Calculated properties

| crystal | space group | case | theory | calculated band gap [eV] |
|---|---|---|---|---|
| MnFe$_{6}$ | C2/m | - | PBE | 0.00 |
| tungsten dinitride(11-20) surface | P-6m2 | t$_{film}$ = 4.3 Å | PBE | 0.00 |